## gallium aluminum sulfide (GaAlS3) (Cc, No. 9)
hybrid DFT (HSE06) results
mean atomic volume: 22 Å³ per atom